BrCsI2K2 in Immm
functional: r2SCAN meta-GGA
calculated band gap: 4.31 eV

CsAgLi2Sn2S4 in Cm, on the lattice of CsKLi2Sn2S4
functional: r2SCAN meta-GGA
calculated band gap: 1.46 eV

Br6RbV in C2/m
functional: r2SCAN meta-GGA
calculated band gap: 0.48 eV

AlGaTe3 in Cc, -1% (100) biaxial strain
functional: r2SCAN meta-GGA
calculated band gap: 0.80 eV

Br6Na2Th in P-31m
functional: DD-RSH-CAM
calculated band gap: 6.96 eV

MgMn2Se2Te in Imm2
functional: DFT (PBEsol)
remark: not the ground state
calculated band gap: 0.28 eV

magnesium telluride in Fm-3m
functional: r2SCAN meta-GGA
calculated band gap: 0.96 eV
lab value: MgTe (phase not stated): band gap = 3.49 eV

Zr4B2SnGe in P-6m2
functional: HSEsol
calculated band gap: 0.00 eV

H2HfSe in Pmn21, uniaxial [100] strain of +2%
functional: DFT (PBEsol)
calculated band gap: 0.00 eV

AgCd2InS4 in I-42m
functional: r2SCAN meta-GGA
calculated band gap: 1.11 eV

HfPtS8V2 in C2/m
functional: HSE06 hybrid DFT
remark: doubtful
calculated band gap: 0.22 eV

Sr4CdS5 in I4/mmm
functional: HSE06 hybrid DFT
calculated band gap: 2.48 eV

Mo2SSe2Te3W in Cm
functional: RS-DDH
calculated band gap: 1.35 eV

BClS in P21/m
functional: DD-PBE0
calculated band gap: 4.43 eV

CaBi2HfO6 in R3, at 6 GPa
functional: TASK
calculated band gap: 4.43 eV

Au2GeO3 in Cc
functional: TASK
calculated band gap: 1.24 eV